Calculated properties

V2Ru3In (No. 123) | r2SCAN (remark: the magnetic order is undecided) | net magnetization 0.12 μB per atom
bixbyite diindium trioxide (No. 206) | r2SCAN | high-frequency dielectric constant ε∞ (r2SCAN) 4.32 [experiment: electronic permittivity = 4.5]
Ta5W2 (No. 166) | r2SCAN | cell volume per atom 17.3 A^3/atom
Ti8CN7 (No. 225), (111) slab | r2SCAN (remark: on the first side of (111), with the saddle 1.37 eV below the gas) | NH3 dissociation barrier starting from the gas-phase molecule at the r2SCAN level 0.00 eV